DFT results

1. Sr$_3$Au$_4$Cu$_2$ in C2/m, neutral copper-site vacancy, 27-site supercell: r2SCAN+rVV10 density of states within about 0.4 eV of the Fermi level 0.369 states/eV per atom
2. LiAlP$_2$S$_6$, lead incorporated on the phosphorus sublattice in a sheet, sublattice concentration 1/8: PBEsol ionization potential 6.20 eV
3. Fe4Ni, (10-11) film, about 8 Å thick ({733} on the underlying cubic axes), with Mn for the outermost Fe: PBEsol density of states within about 0.2 eV of the Fermi level 1.069 states/eV per atom, spin polarisation near the Fermi level -35.57 %, largest spin moment on one atom 3.386 μB
4. Y2NiZn7 in P-4m2, neutral Zn vacancy (site 5 of 5), 30-atom cell: r2SCAN density of states within about 0.4 eV of the Fermi level 0.559 states/eV per atom
5. ZrTiSn2S8 in P2/m, Br substituting for S (next to 2 Sn and 1 Ti), 1 in 16: r2SCAN+D3(BJ) density of states within about 0.4 eV of the Fermi level 0.152 states/eV per atom
6. NbCuAl in I4mm: MS1 calculated band gap 0.00 eV
7. alpha-TiAu, zirconium incorporated on the gold sublattice, with 6.25% zirconium: PBEsol density of states within about 0.4 eV of the Fermi level 0.728 states/eV per atom
8. CeAgPb(10-10) slab in P6$_3$mc, film thickness 8.4 Å: LDA calculated band gap 0.00 eV